Calculated properties

When PdTeSe [P3m1, no. 156] is calculated with r²SCAN, the density of states within about 0.4 eV of the Fermi energy is 0.415 states/eV per atom. When Sr2Pd2SbAs [C2/m, no. 12] is calculated with HSE06, the ΔH_mix relative to SrPdSb (P63/mmc) and SrPdAs (P63/mmc) is 5.595 meV per atom. We ran PBEsol+DMFT on ZnMnF6 [R-3] (on the lattice of ZnIrF6) and found that its largest screened d-shell local moment in the paramagnetic phase is 2.975 μ_B and its largest instantaneous d-electron local moment is 3.123 μ_B. When RhAg4 [I4/m, no. 87] is calculated with PBEsol, the density of states within about 0.4 eV of the Fermi energy is 0.633 states/eV per atom, the Hill-averaged shear modulus GH is 45.59 GPa, the E_VRH is 123.6 GPa, the elastic modulus C11 is 194.4 GPa, the elastic modulus C12 is 110.9 GPa and the elastic modulus C13 is 124.7 GPa. We ran LDA on SiTe2 [Ibam, no. 72] (-1.5% biaxial strain in the (001) plane) (remark: without LO-TO splitting) and found that its top zone-centre optical mode is 397 1/cm. We ran HISS on Ti3CuRh2 [P4/mmm, no. 123] and found that its density of states within about 0.2 eV of the Fermi energy is 0.423 states/eV per atom. When Sr2ThS4 [Cmmm, no. 65] is calculated with PBEsol, the static dielectric constant κ is 10.5. We ran PBEsol on Si3Ge [C2/m, no. 12] and found that its mean first-shell distance at the Ge site is 2.380 Å.